First-principles data

* fragmentation of a free SCl molecule into S⁺ + Cl⁻ by inelastic electron scattering: r2SCAN-D4//ωB97X-D3(BJ) (remark: not checked against measurements) thermodynamic threshold (T = 0 K) 9.88 eV
* SiO₂(101) (α-cristobalite, single SiOH: 4.9 nm⁻²), Ge atom (bonded to 4 F, and to O of the surface) of intact adsorbed GeF4, coverage 0.61 per nm²: r2SCAN+rVV10 (remark: at best metastable, as a reacted form is lower) d_min(Ge–F) 1.70 Å, largest bonded Ge–F distance 1.73 Å, r(Ge_ads–O_surf) 2.14 Å, z coordinate relative to the highest non-hydrogen atom of the slab without adsorbate 1.9 Å
* alpha-Al2O3 (space group R-3c), Se on O's site, net spin 1 μB at charge +1 and 0 μB at charge 0: DD-r2SCAN (remark: one charge is never the lowest (negative U); such values missed their lab check) emission bandwidth at 0 K for electron capture by a center of charge +1 0.74 eV, emission bandwidth at 0 K for hole capture by a center of charge 0 0.71 eV
* Nb adatom on a free-standing 1H-TaS₂ monolayer with a V_S2 column vacancy (top and bottom S of the same column missing): RPBE on rev-vdW-DF2 geometries (remark: the same calculation in r2SCAN+rVV10 missed its lab check; a lower state that displaces an atom of the sheet isn't counted) adsorption energy at the most stable site, relative to the isolated atom (positive = bound) 5.80 eV, most favourable site energy, adatom on the perfect sheet taken as zero 0.01 eV
* Ti(N(CH3)2) adsorbed on Si-terminated C54-TiSi2(111): RPBE//rev-vdW-DF2 (remark: the same calculation in rev-vdW-DF2 missed its lab check) formation energy referenced to solid Ti and gas-phase CH₄, NH₃ and H₂ 1.03 eV
* Si(100)-(2×1), with one F on each dimer atom, C atom (in C5H13AlO; bonded to H, O and 2 C) of reacted AlMe2(OiPr) (turned into C5H13AlFO (with F from the slab, on Si)), coverage 0.85 per nm²: r2SCAN on r2SCAN+rVV10 geometries (remark: other products may be lower) Bader charge on C in the ground state 0.41 e
* bare β-Si3N4(0001), band of the umbrella of CH3 bonded to C (mixed with the wag of CH2 bonded to C and N; 6 modes per cell) at the reacting site after the step Hf(NEtMe)4 → Hf(NEtMe)3* + NEtMe*, 1.5 nm² cell: rev-vdW-DF2 (remark: not checked against measurements; the product may have lower forms) infrared band strength per cell for out-of-plane polarisation 25 km/mol
* gaseous (SiF3)2O, name: hexafluorodisiloxane: PBE0-D3(BJ)//ωB97X-D3(BJ) ionisation energy (vertical) 14.04 eV, adiabatic ionization energy 13.04 eV
* C36 NbZn₂ (space group #194), r2SCAN structure: r2SCAN + Boltzmann transport with a constant relaxation time (remark: this method missed its lab check on Hall coefficients for a constant mean free path; the mean Hall coefficient's sign depends on the scattering that is assumed) ordinary Hall coefficient R_0 at 295 K in a weak field parallel to a (negative for electron-like carriers) -0.742 ×10⁻¹⁰ m³/C, ordinary Hall resistivity per unit field ρ_H/B at 295 K for weak B along c (negative for electron-like conduction) -6.12 ×10⁻¹⁰ m³/C, ordinary Hall coefficient R_0 in the weak-field limit at 295 K, averaged over directions (negative for electron-like carriers) -2.53 ×10⁻¹⁰ m³/C
* gaseous ZnEt(SMe2), name: (dimethyl sulfide)(ethyl)zinc: ωB97M-V//ωB97X-D3(BJ) (remark: not checked against measurements) adiabatic ionization energy 4.95 eV
* gas-phase dissociation CoH(chd) → CoH + chd, chd: 1,3-cyclohexadiene: PBE0-D3(BJ)//ωB97X-D3(BJ) (remark: not checked against measurements) bond strength (BDE, 0 K) 1.72 eV
* a Ga vacancy near the interface of Al2O3 on GaN(0001), 4.2 Å into the GaN from interface 2, the N face, (000-1), of GaN against Al2O3, at a site bonded to 4 N, Fermi level at the VBM of GaN, against α-Ga: r²SCAN (remark: one site in one model; not checked against measurements) defect formation energy in charge state 0 7.44 eV, defect formation energy in charge state -1 8.42 eV, defect formation energy in charge state -2 9.74 eV, defect formation energy in charge state -3 11.47 eV